interfacial W in the Ir(111)/N-TiN(111) coincidence interface (N-terminated TiN), most stable site, one solute atom per 1.02 nm², matched at 16:13 surface cells, rotated by 13.9°, TiN strained by 0.8% and 0.8%
functional: r2SCAN
remark: an idealized interface, with no sites tried inside the TiN
shortest W-N distance from the solute: 2.08 Å
shortest W-Ir distance from the solute: 2.60 Å
Bader charge of the W solute: 1.67 e
Hirshfeld magnetic moment of the W solute: 0.00 μB
Voronoi volume of the W solute: 13.1 Å³